Calculated properties

NaIr5Zn2Al2As (P4/nmm) was studied in r2SCAN, where its density equals 12.46 g/cc, its energy relative to the most stable decomposition products equals 29 meV/atom, its atomization energy per atom equals 5.11 eV per atom and its Fermi-level density of states equals 0.28 per eV per atom.
BaIr₂ (P4₁32, cubic) was studied in r2SCAN, where its density equals 11.30 g/cc, its energy relative to the most stable decomposition products equals -153 meV/atom, its atomization energy per atom equals 5.79 eV per atom and its Fermi-level density of states equals 0.55 per eV per atom.
Na₅TlC₁₂(BH₄)₂ (P3̄m1, trigonal) was studied in r2SCAN, where its density equals 2.53 g/cc, its energy relative to the most stable decomposition products equals 33 meV/atom, its atomization energy per atom equals 4.80 eV per atom and its Fermi-level density of states equals 0.19 per eV per atom.
Within r²SCAN+rVV10, KSrMnTaO₆ (F4̄3m, cubic) is found to have a density of 6.54 g/cc, an energy relative to the most stable decomposition products of 31 meV/atom and an atomization energy per atom of 5.99 eV per atom.
Ba2AgRuO6 (C2/m) was studied in r2SCAN, where its density equals 6.69 g/cc, its energy relative to the most stable decomposition products equals 32 meV/atom and its atomization energy per atom equals 4.78 eV per atom.
Within r2SCAN, Zr₂₅Ge₆N₈Te₄ (C2/m, monoclinic) is found to have a density of 6.96 g/cc, an energy relative to the most stable decomposition products of 40 meV/atom, an atomization energy per atom of 6.20 eV per atom and a Fermi-level density of states of 0.36 per eV per atom.
Measurements on Ca2SnS4 (Pnma) find a density of 2.9256 g/cm³ (orthorhombic, calculated from X-ray cell). Ca₂SnS₄ (Pnma, orthorhombic) was studied in r²SCAN+rVV10, where its density equals 2.94 g/cc, its energy relative to the most stable decomposition products equals 22 meV/atom and its atomization energy per atom equals 4.51 eV per atom.
Experiment gives MgAl2O4 (Fd-3m) a cohesive energy of 6.101 eV per atom. Experiment gives MgAl2O4 (spinel, Fd-3m) a density of 3.58 g/cm³ (transparent ceramic). Within r2SCAN, MgAl₂O₄ (Imma, orthorhombic) is found to have a density of 3.60 g/cc and an atomization energy per atom of 6.12 eV per atom.